| formula | system | theory | remark | result |
|---|---|---|---|---|
| reaction Al(CH3CH(CH2)CH3)2(Me-amd)* → Al(CH3CH(CH2)CH3)(Me-amd)* + CH3CH(CH2)CH3* on Al/Cu-terminated θ-CuAl2(101) | Me-amd: N,N'-dimethylacetamidinate | RPBE//rev-vdW-DF2 | the reactant is unbound in this method, so this means little | activation barrier relative to the adsorbed reactant 0.32 eV |
| *MoOBr3 → *MoOBr2 + *Br on Mo5Si3(110) (Si-terminated) | - | rev-vdW-DF2 | this method missed its lab check; the barrier may be too low, as DFT didn't follow the whole path | activation barrier relative to the adsorbed reactant 0.25 eV |
| dissociation of adsorbed RuCl into adsorbed Ru and adsorbed Cl on Al/Ru-terminated RuAl(110) | - | optB88-vdW//rev-vdW-DF2 | the same calculation in rev-vdW-DF2 missed its lab check | activation barrier relative to the adsorbed reactant 0.55 eV |
| reaction ScCp3* → ScCp2* + (Cp)* on Al/Sc-terminated Al3Sc(111) precovered with 15.3 Al per nm² | 2.03 nm² cell | optB88-vdW//rev-vdW-DF2 | the same calculation in rev-vdW-DF2 missed its lab check on clean surfaces' barriers; the surface itself rearranges; the layer rearranges into a higher form than its reference, and a lower one may exist; only an estimate, as no saddle converged | activation barrier relative to the adsorbed reactant 0.60 eV; transition-state energy relative to the gas-phase reactant -0.73 eV |
| decomposition of surface-bound SiH4 to surface-bound SiH3 and H on Si-terminated CoSi2(111) bearing a Cp precoverage of 2.7 per nm² | 1.49 nm² cell | rev-vdW-DF2 | this method missed its lab check on clean surfaces' barriers; the barrier may be too high, as the path starts above the reactants' lowest state; the layer rearranges into a higher form than its reference, and a lower one may exist; the search may have missed a lower arrangement of the layer; the saddle is mainly another motion than the bond's breaking | activation barrier relative to the adsorbed reactant 0.73 eV; reverse activation barrier from the separately adsorbed products 1.41 eV; transition-state energy relative to the gas-phase reactant 0.48 eV |
| reaction Al(acac)Cl2* → AlCl2* + acac* on Al/Cu-terminated η2-CuAl(001) (axes b < c < a) | acac: acetylacetonate | RPBE//rev-vdW-DF2 | the saddle has no imaginary mode on a rigid slab; the barrier may be too low, as DFT didn't follow the whole path | activation barrier relative to the adsorbed reactant 1.39 eV; transition-state energy relative to the gas-phase reactant 0.90 eV |
| the reaction Mo((CH3)3CN)2(N(CH3)2)2* → Mo((CH3)3CN)(N(CH3)2)2* + (CH3)3CN* on Mo(321) precovered with 16.2 B per nm² | 1.67 nm² cell | optB88-vdW//rev-vdW-DF2 | the same calculation in rev-vdW-DF2 missed its lab check on clean surfaces' barriers; an adsorbed state may be short-lived; the barrier may be far too high, as the path may not begin at the reactant's lowest pose; the surface itself rearranges; only an estimate, as no saddle converged | activation barrier relative to the adsorbed reactant 0.65 eV |
| *CO2 → *CO + *O on Ni2Al3(10-11) (Al-terminated) | - | r2SCAN+rVV10//rev-vdW-DF2 | the same calculation in rev-vdW-DF2 missed its lab check | activation barrier relative to the adsorbed reactant 0.69 eV; transition-state energy relative to the gas-phase reactant -1.37 eV |
| reaction Rh(cyclo[CH2CHCHCHCHCH])(MeCp)* → Rh(MeCp)* + cyclo[CH2CHCHCHCHCH]* on Rh(100) | - | r2SCAN+rVV10//rev-vdW-DF2 | the same calculation in rev-vdW-DF2 missed its lab check; a bond is so stretched that an adsorbate may be little more than its pieces; the barrier may be too low, as DFT didn't follow the whole path | activation barrier relative to the adsorbed reactant 0.36 eV |
| the reaction cyclo[CH(SiI3)CHCHCHCH]* → cyclo[CH(SiI2)CHCHCHCH]* + I* on Si-terminated ZrSi2(021) (axes c < a < b) | - | RPBE//rev-vdW-DF2 | - | activation barrier relative to the adsorbed reactant 0.62 eV; transition-state energy relative to the gas-phase reactant 0.67 eV |
| reaction SiH3N(CH3)2* → N(CH3)2* + SiH3* on Ni-terminated δ-Ni2Si(100) (axes b < a < c) precovered with 2.9 CH2CHCH2 per nm² | 1.05 nm² cell | rev-vdW-DF2 | this method missed its lab check on clean surfaces' barriers; the layer rearranges into a higher form than its reference, and a lower one may exist; it may split as it lands; the barrier may be too high, as the path starts above the reactants' lowest state | activation barrier relative to the adsorbed reactant 0.94 eV |
| RuF5* → RuF4* + F* on Ru(0001) precovered with 5.9 CH3/nm² | 1.02 nm² cell | optB88-vdW//rev-vdW-DF2 | the same calculation in rev-vdW-DF2 missed its lab check on clean surfaces' barriers | activation barrier relative to the adsorbed reactant 0.64 eV; transition-state energy relative to the gas-phase reactant -4.01 eV; coverage-induced shift of the transition-state energy from its clean-surface value, both relative to the gas phase 0.22 eV |
| surface reaction Ir(CH2CHCH2)3(ads) → Ir(CH2CHCH2)2(ads) + CH2CHCH2(ads) on CO-covered Ir(211) (7.7 CO per nm²) | 1.82 nm² cell | optB88-vdW//rev-vdW-DF2 | the same calculation in rev-vdW-DF2 missed its lab check on clean surfaces' barriers | activation barrier relative to the adsorbed reactant 0.43 eV; coverage-induced shift of the transition-state energy from its clean-surface value, both relative to the gas phase 2.97 eV |
| the reaction SiH3N(C(CH3)(NCH(CH3)2))(CH(CH3)2)* → iPr-amd* + SiH3* on Co/Si-terminated CoSi(100) | iPr-amd: N,N'-diisopropylacetamidinate | optB88-vdW//rev-vdW-DF2 | the same calculation in rev-vdW-DF2 missed its lab check; a lower, chelated state may have been missed; a lower path, on which other bonds change too, may exist; it probably has a faster way to split | activation barrier relative to the adsorbed reactant 1.65 eV |
| SiHOCH(CH3)2(ads) → SiOCH(CH3)2(ads) + H(ads) on Ti5Si3(0001) with mixed Si/Ti termination | - | rev-vdW-DF2 | this method missed its lab check; the program warned about an electronic state; the barrier may be too low, as DFT didn't follow the whole path | activation barrier relative to the adsorbed reactant 0.69 eV |
| reaction TiCpCl3* → TiCl3* + (Cp)* on Si-terminated C54-TiSi2(111) precovered with 17.6 Ti per nm² | 1.36 nm² cell | rev-vdW-DF2 | this method missed its lab check on clean surfaces' barriers; the program warned about an electronic state; an adsorbed state may be short-lived; it may split as it lands; DFT didn't follow the whole path | activation barrier relative to the adsorbed reactant 0.73 eV |
| the reaction cyclo[C(CH3)(SiCl2)CHCHCHCH]* → (MeCp)* + SiCl2* on Sc/Si-terminated ScSi(010) (axes c < a < b) | - | rev-vdW-DF2 | this method missed its lab check; the path may rise further; the barrier may be far too high, as the path may not begin at the reactant's lowest pose; only an estimate, as no saddle converged; further bonds break past the saddle | activation barrier relative to the adsorbed reactant 0.26 eV |
| scission of surface-bound Hf(NH)Br4 into surface-bound HfBr4 and NH on the Hf/N termination of HfN(100) | - | r2SCAN+rVV10//rev-vdW-DF2 | the same calculation in rev-vdW-DF2 missed its lab check; the saddle has no imaginary mode on a rigid slab; the barrier may be too low, as DFT didn't follow the whole path | activation barrier relative to the adsorbed reactant 2.10 eV |
| chlorine transfer from adsorbed SiCl3F to the Si-terminated HfSi(210) surface (b < c < a setting) to form adsorbed SiCl2F | - | rev-vdW-DF2 | this method missed its lab check; the saddle is mainly another motion than the bond's breaking | activation barrier relative to the adsorbed reactant 0.18 eV; transition-state energy relative to the gas-phase reactant -0.43 eV |
| reaction Ti(N(CH3)2)3(Cp)* → Ti(cyclo[CCHCHCHCH])(N(CH3)2)3* + H* on N/Ti-terminated TiN(100) | - | RPBE//rev-vdW-DF2 | the reactant is unbound in this method, so this means little | activation barrier relative to the adsorbed reactant 0.95 eV |
| Pt(CO)(ads) → Pt(ads) + CO(ads) on Pt(111) | - | optB88-vdW//rev-vdW-DF2 | the same calculation in rev-vdW-DF2 missed its lab check | activation barrier relative to the adsorbed reactant 0.62 eV |
| the reaction NH3* → NH2* + H* on Al-terminated NiAl(100) | - | optB88-vdW//rev-vdW-DF2 | the same calculation in rev-vdW-DF2 missed its lab check | activation barrier relative to the adsorbed reactant 0.79 eV; transition-state energy relative to the gas-phase reactant -0.50 eV |
| reaction Ni(CH2CHCH2)(Cp)* → Ni(cyclo[CCHCHCHCH])(CH2CHCH2)* + H* on Si-terminated NiSi2(111) precovered with 2.6 N(CH3)2 per nm² | 1.15 nm² cell | r2SCAN+rVV10//rev-vdW-DF2 | the same calculation in rev-vdW-DF2 missed its lab check on clean surfaces' barriers | activation barrier relative to the adsorbed reactant 1.21 eV; transition-state energy relative to the gas-phase reactant -0.24 eV; coverage-induced shift of the transition-state energy from its clean-surface value, both relative to the gas phase 0.60 eV |
| elementary step Al(CH3)2(Cp)* -> Al(CH3)2* + (Cp)* on the Al/Rh-terminated RhAl(110) slab | - | rev-vdW-DF2 | this method missed its lab check; an adsorbate's ring lies on the surface, and has nearly left its metal; only an estimate, as no saddle converged | activation barrier relative to the adsorbed reactant 0.31 eV |